Task: estimate the r²SCAN result for Mo20B11C [#21].
Answer: a-axis length 8.291 angstrom, unit-cell edge length b 10.88 angstrom and lattice constant c 8.295 angstrom

Task: estimate the r²SCAN result for the Nb_Zr defect in Sc3ZrSn2N2 [#156] (1-in-4 replacement).
Answer: a-axis length 3.275 angstrom, lattice constant c 14.50 angstrom, mean dopant–neighbour distance over the 3 closest atoms 2.293 angstrom and volumetric strain based on volume per atom -1.005 %